cymene adsorbed on Ru(10-11), cymene: p-cymene / detailed balance with unit sticking on optB88-vdW//rev-vdW-DF2 (remark: the same calculation in rev-vdW-DF2 missed its lab check on binding energies) / log10 of the rate constant for desorption in s⁻¹ at 200 °C: -10.9 / log10 of the rate constant for desorption in s⁻¹ at 300 °C: -5.6 / log10 of the rate constant for desorption in s⁻¹ at 400 °C: -1.9